ordered Sc0.75In0.25N (space group Cmmm) / HSEsol / calculated E_gap 1.8 eV
Ag-Cu compound AgCu4 (space group C2/m), biaxial ε∥ = -1%, (100) plane / DFT (r2SCAN) / calculated E_gap 0.0 eV
ordered Ga0.75Al0.25N (space group P3m1) / PBE+D3(BJ) / calculated E_gap 2.2 eV [experiment: Ga0.75Al0.25N (alloy): optical gap = 4.2 eV (film, nanostructure, 10 K, approximate absorption edge, waveguide layer in GaN quantum dot heterostructure, photoluminescence excitation)]
ordered Mg0.5Zn0.5O (space group C2/c) / r2SCANh / calculated E_gap 3.9 eV [experiment: Mg0.5Zn0.5O (alloy): band gap = 4.5 eV (film, metastable solid solution)]
Ge1 Hf2 O6 (space group C222), biaxial ε∥ = +1.5%, (100) plane / WC / calculated E_gap 4.4 eV
calcium tin sulfide (CaSnS2) (space group R-3m) / hybrid DFT (HSE06) / calculated E_gap 1.8 eV
tungsten molybdenum ruthenium oxide (WMoRuO9) (space group P4mm), biaxial ε∥ = -1%, (110) plane / DFT-PBEsol / calculated E_gap 0.0 eV
Ta2O5 (space group Cmmm), +1% biaxial strain in the (001) plane, other dimensions held / DFT-PBEsol / calculated E_gap 2.1 eV [experiment: unstrained Ta2O5 (phase not stated): band gap = 3.9 eV]